Q: What does DFT-PBEsol give for non-polar orthorhombic (Pbcn) HfO2 with Zr on 75% of the cation sites, with the dopants filling adjacent cation planes in turn, normal to the polar phase's c axis (Zr₂₄Hf₈O₆₄ supercell, cell shape and volume relaxed to zero stress)?
A: The smallest pseudocubic lattice constant is 4.966 Å, the intermediate pseudo-cubic cell parameter is 5.198 Å and the maximum pseudocubic lattice parameter is 5.684 Å.